Simulation summary

Compound	Case	Functional	Remark	s-like net spin within the atom's PAW radius [electrons]	n_p↑ − n_p↓ within the atomic PAW sphere [electrons]	on-site d spin population (PAW sphere) [electrons]
amorphous InGaZnO₄ quenched at 270 K/ps	In atom (neighbours O at 2.13, 2.14, 2.14, 2.15, 2.39 and 2.57 Å; nearest metal Ga at 3.00 Å; 4.71 Å from the defect) at an O vacancy (charge +1; the missing O was bonded to 1 Ga and 2 Zn; nearest metals Ga at 1.6 Å, Zn at 2.0 Å, Zn at 2.4 Å, Ga at 2.7 Å and Ga at 2.7 Å)	r2SCAN meta-GGA	a learned potential made the glass; this form is never the stable one in HSE06	0.002	0.001	0.000